DFT results

## decomposition of surface-bound (CH<sub>3</sub>)<sub>3</sub>CNH<sub>2</sub> to surface-bound CH<sub>3</sub>C(CH<sub>2</sub>)(CH<sub>3</sub>)NH<sub>2</sub> and H on Ir(111) with 2.9 coadsorbed PF<sub>3</sub> per nm², in-plane cell area 1.03 nm²
harmonic transition-state theory on RPBE//rev-vdW-DF2 results
remark: may be too fast, as any rise to the separated fragments isn't counted
log10(k<sub>f</sub>/s⁻¹) at 200 °C: 0.9
log10(k<sub>f</sub>/s⁻¹) at 300 °C: 2.9
log10(k<sub>f</sub>/s⁻¹) at 400 °C: 4.3

## the reaction CH3CH(CH3)OH* → CH3C(CH3)OH* + H* on Mo(110) precovered with 4.5 N(CH3)2 per nm², 1.12 nm² cell
harmonic transition-state theory on optB88-vdW//rev-vdW-DF2 results
remark: the same calculation in rev-vdW-DF2 missed its lab check on clean surfaces' barriers; the layer rearranges into a higher form than its reference, and a lower one may exist; may be too fast, as any rise to the separated fragments isn't counted
log10(k<sub>f</sub>/s⁻¹) at 200 °C: -6.9
log10(k<sub>f</sub>/s⁻¹) at 300 °C: -3.9
log10(k<sub>f</sub>/s⁻¹) at 400 °C: -1.7
log10 of the unblocked reaction probability per gas-surface encounter at 300 °C (no blocking by the layer): -16.0

## HCHO* → CH<sub>2</sub>* + O* on Ru(0001) already carrying 5.9 × 10¹⁴ Cl adatoms/cm², in-plane cell area 1.02 nm²
harmonic transition-state theory on RPBE//rev-vdW-DF2 results
log10(k<sub>f</sub>/s⁻¹) at 200 °C: 2.4
log10(k<sub>f</sub>/s⁻¹) at 300 °C: 4.3
log10(k<sub>f</sub>/s⁻¹) at 400 °C: 5.7
log10 of the reverse rate constant in s⁻¹ at 300 °C, per site at unit coverages: -3.5

## the reaction Zr(cyclo[CCHCHCHCH])(Cp)* → Zr(Cp)* + cyclo[CCHCHCHCH]* on Si-terminated ZrSi2(021) (axes c < a < b)
harmonic transition-state theory on r2SCAN+rVV10//rev-vdW-DF2 results
remark: the same calculation in rev-vdW-DF2 missed its lab check on barriers
log10(k<sub>f</sub>/s⁻¹) at 200 °C: -7.3
log10(k<sub>f</sub>/s⁻¹) at 300 °C: -3.7
log10(k<sub>f</sub>/s⁻¹) at 400 °C: -1.1
log10 of the reverse rate constant in s⁻¹ at 300 °C, per site at unit coverages: 1.0

## reaction HCl* + O* → OH* + Cl* on Al/Cu-terminated η2-CuAl(001) (axes b < c < a)
harmonic transition-state theory on r2SCAN+rVV10//rev-vdW-DF2 results
remark: the same calculation in rev-vdW-DF2 missed its lab check on barriers
log10 of the forward rate constant in s⁻¹ at 200 °C, per site at unit coverages: 11.9
log10 of the forward rate constant in s⁻¹ at 300 °C, per site at unit coverages: 12.1
log10 of the forward rate constant in s⁻¹ at 400 °C, per site at unit coverages: 12.2
log10 of the reverse rate constant in s⁻¹ at 300 °C, per site at unit coverages: -2.1

## surface reaction Si<sub>2</sub>Cl<sub>6</sub>(ad) → SiCl<sub>2</sub>SiCl<sub>3</sub>(ad) + Cl(ad) on the Si termination of tetragonal MoSi<sub>2</sub>(112) in the presence of preadsorbed Si (16.9 atoms per nm²), in-plane cell area 1.24 nm²
harmonic transition-state theory on r2SCAN+rVV10//rev-vdW-DF2 results
remark: the same calculation in rev-vdW-DF2 missed its lab check on clean surfaces' barriers; the surface itself rearranges; the layer rearranges into a lower form than its reference; the layer has a lower arrangement that the search missed; counts from the reactant's rearranged layer; DFT didn't follow the whole path; may be too fast, as any rise to the separated fragments isn't counted
log10(k<sub>f</sub>/s⁻¹) at 200 °C: 9.6
log10(k<sub>f</sub>/s⁻¹) at 300 °C: 10.0
log10(k<sub>f</sub>/s⁻¹) at 400 °C: 10.3

## the reaction cod* + O* → cyclo[CCH2CH2CHCHCH2CH2CH]* + OH* on Rh(100), cod: 1,5-cyclooctadiene
harmonic transition-state theory on r2SCAN+rVV10//rev-vdW-DF2 results
remark: the same calculation in rev-vdW-DF2 missed its lab check on barriers
log10 of the forward rate constant in s⁻¹ at 200 °C, per site at unit coverages: 3.5
log10 of the forward rate constant in s⁻¹ at 300 °C, per site at unit coverages: 5.1
log10 of the forward rate constant in s⁻¹ at 400 °C, per site at unit coverages: 6.2
log10 of the reverse rate constant in s⁻¹ at 300 °C, per site at unit coverages: 1.1

## reaction Hf(NH2)CpCl2* → HfCp(NH)Cl2* + H* on Hf/N-terminated HfN(100)
harmonic transition-state theory on rev-vdW-DF2 results
remark: this method missed its lab check on barriers; the barrier may be too low, as DFT didn't follow the whole path
log10(k<sub>f</sub>/s⁻¹) at 200 °C: 0.7
log10(k<sub>f</sub>/s⁻¹) at 300 °C: 2.9
log10(k<sub>f</sub>/s⁻¹) at 400 °C: 4.5
log10 of the reverse rate constant in s⁻¹ at 300 °C, per site at unit coverages: 0.6